DFT results

IrAg2Zn5 (space group C2/m, #12), neutral Zn on the Ag site (Zn_Ag), 32 atoms/cell by DFT-r2SCAN → average outward displacement of the defect's nearest neighbors -0.023 Å, max. displacement of host atoms 0.064 Å